{"compound": "Hf4Pd15In", "space_group": "P4/mmm", "method": "r²SCAN", "reflectance at a wavelength of 450 nm [%]": 63, "reflectance at a wavelength of 550 nm [%]": 61, "reflectance at a wavelength of 633 nm [%]": 57, "reflectance at a wavelength of 650 nm [%]": 57}
{"compound": "LaScRuGe2", "space_group": "I-4m2", "method": "r²SCAN", "reflectance at a wavelength of 450 nm [%]": 45, "reflectance at a wavelength of 550 nm [%]": 51, "reflectance at a wavelength of 633 nm [%]": 50, "reflectance at a wavelength of 650 nm [%]": 51}
{"compound": "Y2Rh2Ga", "space_group": "C2/c", "method": "r²SCAN", "reflectance at a wavelength of 450 nm [%]": 49, "reflectance at a wavelength of 550 nm [%]": 51, "reflectance at a wavelength of 633 nm [%]": 52, "reflectance at a wavelength of 650 nm [%]": 53}
{"compound": "Ca4MgIn", "space_group": "C2/m", "method": "r²SCAN", "reflectance at a wavelength of 450 nm [%]": 48, "reflectance at a wavelength of 550 nm [%]": 60, "reflectance at a wavelength of 633 nm [%]": 73, "reflectance at a wavelength of 650 nm [%]": 76}
{"compound": "PrPtSb", "space_group": "P63mc", "method": "r²SCAN", "reflectance at a wavelength of 450 nm [%]": 39, "reflectance at a wavelength of 550 nm [%]": 47, "reflectance at a wavelength of 633 nm [%]": 50, "reflectance at a wavelength of 650 nm [%]": 50}
{"compound": "HoPd2Ge", "space_group": "Pnma", "method": "r²SCAN", "reflectance at a wavelength of 450 nm [%]": 47, "reflectance at a wavelength of 550 nm [%]": 53, "reflectance at a wavelength of 633 nm [%]": 54, "reflectance at a wavelength of 650 nm [%]": 53}
{"compound": "PuCo2Si2", "space_group": "I4/mmm", "method": "r²SCAN", "reflectance at a wavelength of 450 nm [%]": 48, "reflectance at a wavelength of 550 nm [%]": 49, "reflectance at a wavelength of 633 nm [%]": 55, "reflectance at a wavelength of 650 nm [%]": 55}
{"compound": "Sr3Au3Zn8", "space_group": "Immm", "method": "r²SCAN", "reflectance at a wavelength of 450 nm [%]": 63, "reflectance at a wavelength of 550 nm [%]": 63, "reflectance at a wavelength of 633 nm [%]": 68, "reflectance at a wavelength of 650 nm [%]": 68}
{"compound": "La2PtIn8", "space_group": "P4/mmm", "method": "r²SCAN", "reflectance at a wavelength of 450 nm [%]": 61, "reflectance at a wavelength of 550 nm [%]": 68, "reflectance at a wavelength of 633 nm [%]": 68, "reflectance at a wavelength of 650 nm [%]": 67}
{"compound": "TaNb4W4", "space_group": "I4/mmm", "method": "r²SCAN", "reflectance at a wavelength of 450 nm [%]": 54, "reflectance at a wavelength of 550 nm [%]": 56, "reflectance at a wavelength of 633 nm [%]": 58, "reflectance at a wavelength of 650 nm [%]": 58}
{"compound": "MgHfIn2", "space_group": "P4/mmm", "method": "r²SCAN", "reflectance at a wavelength of 450 nm [%]": 64, "reflectance at a wavelength of 550 nm [%]": 58, "reflectance at a wavelength of 633 nm [%]": 57, "reflectance at a wavelength of 650 nm [%]": 56}
{"compound": "Ba2Pd3Ga5", "space_group": "Ibam", "method": "r²SCAN", "reflectance at a wavelength of 450 nm [%]": 44, "reflectance at a wavelength of 550 nm [%]": 59, "reflectance at a wavelength of 633 nm [%]": 64, "reflectance at a wavelength of 650 nm [%]": 64}
{"compound": "HfSb2", "space_group": "Pnnm", "method": "r²SCAN", "reflectance at a wavelength of 450 nm [%]": 51, "reflectance at a wavelength of 550 nm [%]": 51, "reflectance at a wavelength of 633 nm [%]": 53, "reflectance at a wavelength of 650 nm [%]": 53}
{"compound": "Mg4IrPdSi2", "space_group": "P-6m2", "method": "r²SCAN", "reflectance at a wavelength of 450 nm [%]": 46, "reflectance at a wavelength of 550 nm [%]": 48, "reflectance at a wavelength of 633 nm [%]": 48, "reflectance at a wavelength of 650 nm [%]": 47}
{"compound": "La4BiSeS2", "space_group": "P2/m", "method": "r2SCAN+rVV10", "reflectance at a wavelength of 450 nm [%]": 28, "reflectance at a wavelength of 550 nm [%]": 25, "reflectance at a wavelength of 633 nm [%]": 20, "reflectance at a wavelength of 650 nm [%]": 20}
{"compound": "Ba2Zn4InAl3", "space_group": "P-4m2", "method": "r²SCAN", "reflectance at a wavelength of 450 nm [%]": 56, "reflectance at a wavelength of 550 nm [%]": 54, "reflectance at a wavelength of 633 nm [%]": 55, "reflectance at a wavelength of 650 nm [%]": 54}
{"compound": "DyPdPb", "space_group": "P-62m", "method": "r²SCAN", "reflectance at a wavelength of 450 nm [%]": 47, "reflectance at a wavelength of 550 nm [%]": 47, "reflectance at a wavelength of 633 nm [%]": 59, "reflectance at a wavelength of 650 nm [%]": 60}
{"compound": "V3W2Mo", "space_group": "Cmmm", "method": "r²SCAN", "reflectance at a wavelength of 450 nm [%]": 54, "reflectance at a wavelength of 550 nm [%]": 57, "reflectance at a wavelength of 633 nm [%]": 59, "reflectance at a wavelength of 650 nm [%]": 60}
{"compound": "Sc5Ru6Al", "space_group": "Immm", "method": "r²SCAN", "reflectance at a wavelength of 450 nm [%]": 42, "reflectance at a wavelength of 550 nm [%]": 33, "reflectance at a wavelength of 633 nm [%]": 39, "reflectance at a wavelength of 650 nm [%]": 45}
{"compound": "BaCuSn3", "space_group": "I4mm", "method": "r²SCAN", "reflectance at a wavelength of 450 nm [%]": 56, "reflectance at a wavelength of 550 nm [%]": 58, "reflectance at a wavelength of 633 nm [%]": 60, "reflectance at a wavelength of 650 nm [%]": 61}
{"compound": "AgIn", "space_group": "C2/m", "method": "r²SCAN", "reflectance at a wavelength of 450 nm [%]": 77, "reflectance at a wavelength of 550 nm [%]": 74, "reflectance at a wavelength of 633 nm [%]": 78, "reflectance at a wavelength of 650 nm [%]": 78}
{"compound": "Ca3In2Ga2", "space_group": "C2/m", "method": "r²SCAN", "reflectance at a wavelength of 450 nm [%]": 53, "reflectance at a wavelength of 550 nm [%]": 54, "reflectance at a wavelength of 633 nm [%]": 57, "reflectance at a wavelength of 650 nm [%]": 57}
{"compound": "PuPdPt2", "space_group": "P4/mmm", "method": "r²SCAN", "reflectance at a wavelength of 450 nm [%]": 54, "reflectance at a wavelength of 550 nm [%]": 56, "reflectance at a wavelength of 633 nm [%]": 53, "reflectance at a wavelength of 650 nm [%]": 52}
{"compound": "Li2PtAu5", "space_group": "I4/mmm", "method": "r²SCAN", "reflectance at a wavelength of 450 nm [%]": 53, "reflectance at a wavelength of 550 nm [%]": 63, "reflectance at a wavelength of 633 nm [%]": 67, "reflectance at a wavelength of 650 nm [%]": 68}